First-principles data

compound	space group	method	formation energy per atom [eV atom⁻¹]
ordered VSb0.5P0.5	Cmcm	r2SCAN meta-GGA	-0.5
FeTi5Ge2	P-4m2	DFT (PBEsol)	-0.4